[r2SCAN] CeRh2As2 [P4/nmm]: plasma frequency = 2.90 eV, root mean square (RMS) electron velocity on the Fermi surface = 3.12 ×10⁵ m/s, interconnect figure of merit ρλ = 19.9 ×10⁻¹⁶ Ω m², minimum plasma frequency = 2.19 eV, largest principal plasma frequency = 3.20 eV, ρλ product along the best axis = 16.2 ×10⁻¹⁶ Ω m²
[r2SCAN] Al1 Cu2 Hf2 [P4/mbm]: plasma frequency = 3.38 eV, root mean square (RMS) electron velocity on the Fermi surface = 3.86 ×10⁵ m/s, interconnect figure of merit ρλ = 17.3 ×10⁻¹⁶ Ω m², minimum plasma frequency = 2.25 eV, largest principal plasma frequency = 4.90 eV, ρλ product along the best axis = 8.35 ×10⁻¹⁶ Ω m²
[r2SCAN] Cu2 Ge1 Sr1 [P63/mmc]: plasma frequency = 4.83 eV, root mean square (RMS) electron velocity on the Fermi surface = 7.42 ×10⁵ m/s, interconnect figure of merit ρλ = 16.7 ×10⁻¹⁶ Ω m², minimum plasma frequency = 3.15 eV, largest principal plasma frequency = 5.48 eV, ρλ product along the best axis = 13.7 ×10⁻¹⁶ Ω m²
[r2SCAN] As1 Sc2 Zn1 [Amm2]: plasma frequency = 3.34 eV, root mean square (RMS) electron velocity on the Fermi surface = 3.66 ×10⁵ m/s, interconnect figure of merit ρλ = 16.6 ×10⁻¹⁶ Ω m², minimum plasma frequency = 2.46 eV, largest principal plasma frequency = 4.34 eV, ρλ product along the best axis = 9.81 ×10⁻¹⁶ Ω m²
[r2SCAN] Al2 Cr1 S4 [Imma]: plasma frequency = 0.68 eV, root mean square (RMS) electron velocity on the Fermi surface = 2.20 ×10⁵ m/s, interconnect figure of merit ρλ = 274 ×10⁻¹⁶ Ω m², minimum plasma frequency = 0.53 eV, largest principal plasma frequency = 0.82 eV, ρλ product along the best axis = 202 ×10⁻¹⁶ Ω m²
[r2SCAN] LaNi2Ag3 [P6/mmm]: plasma frequency = 3.66 eV, root mean square (RMS) electron velocity on the Fermi surface = 5.30 ×10⁵ m/s, interconnect figure of merit ρλ = 20.7 ×10⁻¹⁶ Ω m², minimum plasma frequency = 3.35 eV, largest principal plasma frequency = 4.23 eV, ρλ product along the best axis = 16.2 ×10⁻¹⁶ Ω m²
[r2SCAN] Co2 Fe15 Nd2 [R-3m]: plasma frequency = 3.35 eV, root mean square (RMS) electron velocity on the Fermi surface = 3.07 ×10⁵ m/s, interconnect figure of merit ρλ = 17.8 ×10⁻¹⁶ Ω m², minimum plasma frequency = 3.32 eV, largest principal plasma frequency = 3.41 eV, ρλ product along the best axis = 15.9 ×10⁻¹⁶ Ω m²
[r2SCAN] Al3 Ge2 Mg3 Zn1 [P-62m]: plasma frequency = 4.27 eV, root mean square (RMS) electron velocity on the Fermi surface = 7.19 ×10⁵ m/s, interconnect figure of merit ρλ = 20.9 ×10⁻¹⁶ Ω m², minimum plasma frequency = 4.24 eV, largest principal plasma frequency = 4.32 eV, ρλ product along the best axis = 20.3 ×10⁻¹⁶ Ω m²
[r2SCAN] Au3 O4 [P21/c]: plasma frequency = 1.90 eV, root mean square (RMS) electron velocity on the Fermi surface = 2.28 ×10⁵ m/s, interconnect figure of merit ρλ = 33.7 ×10⁻¹⁶ Ω m², minimum plasma frequency = 1.57 eV, largest principal plasma frequency = 2.07 eV, ρλ product along the best axis = 29.3 ×10⁻¹⁶ Ω m²
[r2SCAN] Cu4 Sn12 Sr1 [Im-3]: plasma frequency = 3.93 eV, root mean square (RMS) electron velocity on the Fermi surface = 5.94 ×10⁵ m/s, interconnect figure of merit ρλ = 20.1 ×10⁻¹⁶ Ω m²
[r2SCAN] Bi1 O6 Po1 Sr2 [P21/c]: plasma frequency = 2.95 eV, root mean square (RMS) electron velocity on the Fermi surface = 5.87 ×10⁵ m/s, interconnect figure of merit ρλ = 33.8 ×10⁻¹⁶ Ω m², minimum plasma frequency = 2.86 eV, largest principal plasma frequency = 3.00 eV, ρλ product along the best axis = 32.5 ×10⁻¹⁶ Ω m²
[r2SCAN+rVV10] O6 Pa1 Rb8 [R-3]: plasma frequency = 1.37 eV, root mean square (RMS) electron velocity on the Fermi surface = 4.20 ×10⁵ m/s, interconnect figure of merit ρλ = 109 ×10⁻¹⁶ Ω m², minimum plasma frequency = 0.05 eV, largest principal plasma frequency = 1.68 eV, ρλ product along the best axis = 72.6 ×10⁻¹⁶ Ω m²
[r2SCAN] Au2 Pd3 Ti4 [C2/m]: plasma frequency = 2.59 eV, root mean square (RMS) electron velocity on the Fermi surface = 2.53 ×10⁵ m/s, interconnect figure of merit ρλ = 20.9 ×10⁻¹⁶ Ω m², minimum plasma frequency = 2.36 eV, largest principal plasma frequency = 2.77 eV, ρλ product along the best axis = 18.1 ×10⁻¹⁶ Ω m²
[r2SCAN] In6 Mg2 Sn1 [C2/m]: plasma frequency = 6.66 eV, root mean square (RMS) electron velocity on the Fermi surface = 10.1 ×10⁵ m/s, interconnect figure of merit ρλ = 12.2 ×10⁻¹⁶ Ω m², minimum plasma frequency = 5.86 eV, largest principal plasma frequency = 7.63 eV, ρλ product along the best axis = 9.84 ×10⁻¹⁶ Ω m²
[r2SCAN] Rb2 S6 Ta3 [Cmc21]: plasma frequency = 2.00 eV, root mean square (RMS) electron velocity on the Fermi surface = 3.50 ×10⁵ m/s, interconnect figure of merit ρλ = 45.0 ×10⁻¹⁶ Ω m², minimum plasma frequency = 0.43 eV, largest principal plasma frequency = 2.55 eV, ρλ product along the best axis = 27.8 ×10⁻¹⁶ Ω m²
[r2SCAN] Cu1 In1 Nb1 Zn1 [Pmmm]: plasma frequency = 4.22 eV, root mean square (RMS) electron velocity on the Fermi surface = 5.36 ×10⁵ m/s, interconnect figure of merit ρλ = 16.0 ×10⁻¹⁶ Ω m², minimum plasma frequency = 4.00 eV, largest principal plasma frequency = 4.34 eV, ρλ product along the best axis = 15.0 ×10⁻¹⁶ Ω m²